According to DFT (PBEsol), the (001) facet of AuCu2 (I41/amd, no. 141) (5.7 Å film) has a work function Φ of 4.93 eV.
At the r2SCAN+D3(BJ)-ATM level, the (10-10) surface of YScO2 (R-3m) (10.2 Å film) shows a work function Φ of 3.02 eV.